crystal & case & functional & remark & result \\
\hline
bare TiN(100) & surface Ti atom (bonded to 5 N, and to O of the adsorbate; 0.5 Å above the adsorbate-free surface's top heavy atom; one of 3 alike) beside reacted O3 (split into 3 × O (on Ti)), coverage 0.86 per nm² & RPBE ΔSCF on r2SCAN+rVV10 geometries & its lab check passed, but had no case like this; its calibration, in a metal, may not carry over; other products may be lower & Ti 2p3/2 binding energy (referenced to the Fermi level, calibrated to one measured line) 454.81 eV \\
bare (001) surface of C54-TiSi2 & surface Ti atom (bonded to 2 H and 8 Si, and to Si of the adsorbate; 0.1 Å above the adsorbate-free surface's top heavy atom) beside reacted trisilylamine (split into H8NSi3 (on Si and Ti) and H (on Si and Ti)), coverage = 0.64/nm2 & RPBE ΔSCF on r2SCAN+rVV10 geometries & its lab check passed, but had no case like this; the thin slab distorts; the surface is metastable, as it has a lower form; its calibration, in a metal, may not carry over; other products may be lower & Ti 2p3/2 binding energy (referenced to the Fermi level, calibrated to one measured line) 454.01 eV \\
TiN(001)/a-HfO2/TiN(001) stack with 5.2 extra O atoms per nm² & Ti atom (bonded to 6 N at 1.74 to 2.55 Å; bonded to the added N; 0.3 Å outside the electrode's outer plane) at N on O's site (2.1 Å into the amorphous HfO2 from the electrode's outer plane) in a stack & r2SCAN ΔSCF & atoms' shifts narrowly missed their lab check; one small model of the interface; the stack has a lower, rebuilt form & Ti 2p3/2 binding energy relative to the Fermi level, calibrated to one measured line 455.15 eV; ΔBE of Ti 2p (reference: mean line inside the electrode, defect absent) 0.09 eV \\
bare anatase TiO2(101) & surface Ti atom (bonded to 4 O, and to 2 F of the adsorbate; 0.6 Å below the adsorbate-free surface's top heavy atom) beside reacted F2 (split into 2 × F (on Ti)), coverage 0.86 per nm² & HSE06 ΔSCF on r2SCAN+rVV10 geometries & its lab check passed, but had no case like this; its calibration, in a metal, may not carry over; other products may be lower; less sure, as electrons probably drifted into a level that the hole pulls down; less sure for a transition metal in a compound & binding energy E_b of the titanium 2p3/2 level with respect to the vacuum level of the surface without adsorbates (calibrated to one measured line) 464.35 eV \\